Calculated properties

According to PBE0-D3(BJ) on r2SCAN+rVV10 geometries, one N2 molecule in vitreous CaMgSi2O6 (at one cell's bottleneck, in a ring of 2 Mg, 4 Si and 6 O atoms, centred 1.74 Å from the nearest atom of the undisturbed glass, closest contact N to Mg 2.38 Å) (remark: not checked against measurements; a learned potential made the glass; bonds of the glass change) has a barrier to permeation (highest point of the easiest path through the glass, relative to the free gas) of 1.99 eV and a barrier to diffusion (highest point of the easiest path through the glass, relative to the lowest site) of 1.80 eV.

According to r2SCAN on r2SCAN+rVV10 geometries, one N2 molecule in vitreous GeSe (at one cell's bottleneck, in a ring of 9 Ge and 6 Se atoms, centred 2.09 Å from the nearest atom of the undisturbed glass, closest contact N to Ge 2.50 Å) (remark: not checked against measurements; a learned potential made the glass; a lower path may be missing; the top is approximate, as no saddle converged) has a barrier to permeation (highest point of the easiest path through the glass, relative to the free gas) of 2.06 eV and a barrier to diffusion (highest point of the easiest path through the glass, relative to the lowest site) of 1.50 eV.

At the rev-vdW-DF2 on r2SCAN+rVV10 geometries level, one He atom in vitreous MgSiO3 (at one cell's bottleneck, in a ring of 2 Mg, 3 Si and 5 O atoms, centred 1.82 Å from the nearest atom of the undisturbed glass, closest contact He to Mg 1.88 Å) (remark: not checked against measurements; a learned potential made the glass) shows a barrier to permeation (highest point of the easiest path through the glass, relative to the free gas) of 0.87 eV and a barrier to diffusion (highest point of the easiest path through the glass, relative to the lowest site) of 0.89 eV.

According to r2SCAN+rVV10, one He atom in borosilicate glass with four B to 15 Si (modelled as Si30B8O72) (remark: not checked against measurements; the glass is a bond-switching model) has a barrier to permeation (highest point of the easiest path through the glass, relative to the free gas, median over 5 cells) of 0.20 eV, a barrier to permeation with zero-point energy (highest point of the easiest path through the glass, relative to the free gas, median over 5 cells) of 0.24 eV, a barrier to diffusion (highest point of the easiest path through the glass, relative to the lowest site, median over 5 cells) of 0.24 eV and a barrier to diffusion with zero-point energy (highest point of the easiest path through the glass, relative to the lowest site, median over 5 cells) of 0.27 eV.

At the r2SCAN+rVV10 level, one Ar atom in vitreous InGaZnO4 (bottleneck of one cell, d(center–nearest atom) = 0.75 Å in the unperturbed host, guest–host d_min = 2.70 Å for Ar···In) (remark: not checked against measurements; a learned potential made the glass; bonds of the glass change; the gas only turns or shifts at the saddle; a lower path may be missing) shows a barrier to permeation (highest point of the easiest path through the glass, relative to the free gas) of 4.35 eV, a barrier to diffusion (highest point of the easiest path through the glass, relative to the lowest site) of 2.74 eV and a zero-point correction to the barrier to permeation of 0.03 eV.

At the PBE0-D3(BJ) on r2SCAN+rVV10 geometries level, one H2 molecule in vitreous GeSe2 (bottleneck of one cell, d(center–nearest atom) = 2.21 Å in the unperturbed host, guest–host d_min = 2.72 Å for H···Se) (remark: not checked against measurements; a learned potential made the glass) shows a barrier to permeation (highest point of the easiest path through the glass, relative to the free gas) of 0.24 eV and a barrier to diffusion (highest point of the easiest path through the glass, relative to the lowest site) of 0.39 eV.

At the rev-vdW-DF2 on r2SCAN+rVV10 geometries level, one HF molecule in compacted SiO2 glass (at one cell's bottleneck, in a ring of 9 Si and 9 O atoms, centred 1.9 Å from the nearest atom of the undisturbed glass, closest contact H to O 1.55 Å) (remark: not checked against measurements; the glass is a bond-switching model; a lower path may be missing) shows a barrier to permeation (highest point of the easiest path through the glass, relative to the free gas) of 0.74 eV and a barrier to diffusion (highest point of the easiest path through the glass, relative to the lowest site) of 1.05 eV.

According to PBE0-D3(BJ) on r2SCAN+rVV10 geometries, one triplet O2 molecule in vitreous Y2Si2O7 (diffusion bottleneck in a single cell, its center 1.75 Å from the closest atom of the guest-free glass, closest contact d(O···O) = 2.23 Å) (remark: not checked against measurements; a learned potential made the glass; bonds of the glass change; the search can miss sites where the gas takes an electron or reacts; what the saddle joins is unconfirmed; the barrier is only a lower bound for its path; the gas is partly an ion, which semilocal DFT favours; some of the gas's spin passes to the glass; one of the path's saddles is unconfirmed, so the barrier may be too low; a lower path may be missing) has a barrier to permeation (highest point of the easiest path through the glass, relative to the free gas) of 3.16 eV and a barrier to diffusion (highest point of the easiest path through the glass, relative to the lowest site) of 2.70 eV.

According to r2SCAN on r2SCAN+rVV10 geometries, one H2O molecule in vitreous ZrSiO4 (remark: not checked against measurements; a learned potential made the glass; for the intact gas, which may also react with the glass; in some cells one of the path's saddles is unconfirmed, so the barrier may be too low, or a lower path may be missing) has a barrier to permeation (highest point of the easiest path through the glass, relative to the free gas, median over 5 cells) of 0.74 eV and a barrier to diffusion (highest point of the easiest path through the glass, relative to the lowest site, median over 5 cells) of 1.64 eV.

According to PBE0-D3(BJ) on r2SCAN+rVV10 geometries, one Kr atom in vitreous Ta2O5 (remark: not checked against measurements; a learned potential made the glass; in some cells one of the path's saddles is unconfirmed, so the barrier may be too low, or the energy may include a settling of the glass) has a barrier to permeation (highest point of the easiest path through the glass, relative to the free gas, median over 5 cells) of 3.64 eV and a barrier to diffusion (highest point of the easiest path through the glass, relative to the lowest site, median over 5 cells) of 3.07 eV.

According to r2SCAN on r2SCAN+rVV10 geometries, one N2 molecule in vitreous GeS2 (bottleneck of one cell, d(center–nearest atom) = 2.39 Å in the unperturbed host, guest–host d_min = 2.88 Å for N···S) (remark: not checked against measurements; a learned potential made the glass; the top is approximate, as no saddle converged) has a barrier to permeation (highest point of the easiest path through the glass, relative to the free gas) of 0.90 eV and a barrier to diffusion (highest point of the easiest path through the glass, relative to the lowest site) of 0.85 eV.

According to rev-vdW-DF2 on r2SCAN+rVV10 geometries, one N2 molecule in a-SiOₓ (x = 1.5, Si44O66 model) (at one cell's bottleneck, in a ring of 8 Si and 6 O atoms, centred 2.07 Å from the nearest atom of the undisturbed glass, closest contact N to O 2.44 Å) (remark: not checked against measurements; the glass is a bond-switching model; the top is approximate, as no saddle converged) has a barrier to permeation (highest point of the easiest path through the glass, relative to the free gas) of 1.52 eV and a barrier to diffusion (highest point of the easiest path through the glass, relative to the lowest site) of 1.79 eV.